Q: What does DD-RSH-CAM give for Ge on Sb's site in CsSbF6 (R-3) (remark: further charges may be stable)?
A: The transition level above valence band (+1/0) is 4.67 eV, the transition level below conduction band (+1/0) is 7.75 eV, the transition level above valence band (0/-1) is 5.63 eV and the transition level below conduction band (0/-1) is 6.79 eV.

Q: What does r2SCAN meta-GGA give for Fe/Ge site exchange in FeGe (C2/m) (charge: 0)?
A: The energy to exchange two nearby atoms is 1.51 eV.

Task: estimate the r2SCAN+rVV10 with HSE06 band edges result for Ta replacing In (TaIn) in zinc-blende InP (F-43m) (growth conditions most conducive to defect formation).
Answer: formation energy with Fermi level in mid gap 2.64 eV

Q: What does HSE06 hybrid DFT give for the (0001) surface of WMo2Se2S4 (P3m1) (ending in S over Mo, S and S, from the bulk band edges)?
A: The electron affinity is 4.43 eV.

Q: What does r2SCAN with HSE06 band edges give for Si replacing As (SiAs) in Na3Cd2AsO6 (C2/m) (growth conditions most conducive to defect formation) (remark: further charges may be stable)?
A: The formation energy with Fermi level in mid gap is 1.27 eV.

Q: What does r2SCAN with HSE06 band edges give for Al replacing Zn (AlZn) in Mg2ZnS3 (Cc) (growth conditions most conducive to defect formation) (remark: further charges may be stable)?
A: The formation energy with Fermi level in mid gap is -0.51 eV.

Q: What does r2SCAN+U+rVV10 give for BaFe2Cl8 (C2/c)?
A: The layer spacing in the crystal is 7.12 Å and the shortest contact between layers is 3.50 Å.

Task: estimate the r2SCAN meta-GGA result for the (100) surface of Tl (Im-3m) (ending in half a plane of Tl over Tl).
Answer: surface energy 0.40 J/m²
When Tl (phase not stated) is measured, the mean surface energy is 0.562 J/m² (545 K, in vacuum or argon).

Task: estimate the r2SCAN meta-GGA result for the LiGeTaO5(001) surface (C2/c) (top layer a half layer of LiGeO, then O, from the bulk band edges).
Answer: electron affinity 3.37 eV

Q: What does r2SCAN meta-GGA give for the (001) surface of CaFeOSe (Pnma) (ending in Ca over Se, from the bulk band edges)?
A: The electron affinity is 2.06 eV.

Q: What does r2SCAN+rVV10 give for the BaGeSiS4(001) surface (P21/m) (top layer 2 S, then BaGeSi)?
A: The tensile surface stress averaged over directions is 0.3 N/m.

Q: What does r2SCAN meta-GGA give for the (010) surface of GeV2O6 (P-1) (ending in O over O and V)?
A: The work function is 6.04 eV.

Task: estimate the r2SCAN+rVV10 with HSE06 band edges result for a vacant Ag site (VAg) in AgInP2Se6 (P-31c) (remark: further charges may be stable).
Answer: unpaired electrons (charge 0) 1 and unpaired electrons (charge -1) 0.00

Task: estimate the RPA+ on HSE06's orbitals result for migration of the Ca interstitial in ordered zinc-blende In0.5Ga0.5As (charge state +2) (remark: The program warned of gap_may_close).
Answer: migration barrier (within the (0 0 1) plane) 1.26 eV

Task: estimate the r2SCAN+rVV10 with HSE06 band edges result for a native Sn interstitial (Sn_i) in α-SnO (growth conditions most conducive to defect formation) (remark: further charges may be stable).
Answer: formation energy with Fermi level at valence band top (charge +2) 4.12 eV and formation energy with Fermi level at valence band top (charge +1) 4.22 eV

Q: What does r2SCAN+U give for the double perovskite Nd2CoMnO6(111) surface (top layer O, then 3 O)?
A: The outer atoms move out from slab middle (O) is -0.31 Å.